Simulation summary

Cl$_{6}$Mn$_{2}$Rb [#119]; r2SCAN+U; net spin moment: 1.0 μ_B/atom
BrNaNi$_{3}$O$_{6}$ [#143]; r2SCAN+rVV10; net spin moment: 0.0 μ_B/atom
K$_{2}$MnF$_{6}$ (potassium hexafluoromanganate(IV)) [#164]; r²SCAN; net spin moment: 0.0 μ_B/atom
I$_{2}$O$_{5}$ (iodine pentoxide) [#9]; r2SCAN+D4; net spin moment: 0.0 μ_B/atom
β-strontium imide; r²SCAN; net spin moment: 0.0 μ_B/atom
Rb2MnF4 [I4/mmm]; r2SCANh; net spin moment: 0.0 μ_B/atom
AgNa$_{3}$Te$_{2}$ [#167]; r²SCAN; net spin moment: 0.0 μ_B/atom
Na$_{2}$S$_{3}$Sn [#36]; r2SCAN+rVV10; net spin moment: 0.0 μ_B/atom
Cl$_{7}$K$_{8}$Ni$_{2}$Se$_{2}$ [#139]; r²SCAN (remark: the magnetic order is undecided); net spin moment: 0.1 μ_B/atom
YB3 [Pbam]; PBE; net spin moment: 0.0 μ_B/atom
W3CrB2 [Fmm2]; r²SCAN; net spin moment: 0.3 μ_B/atom
HfSiV [#62]; r²SCAN; net spin moment: 0.0 μ_B/atom